DFT results

Q: What does DFT-LDA give for GaAlNP [P3m1] (+2.4% uniaxial strain along [11-20]) (remark: without LO-TO splitting)?
A: The highest zone-center phonon is 670 cm⁻¹.

Q: What does PBE+D3(BJ) give for SbSeBr (antimony selenobromide) [Pnma] (lattice parameters set to SbSBr values) (remark: without LO-TO splitting)?
A: The highest zone-center phonon is 216 cm⁻¹.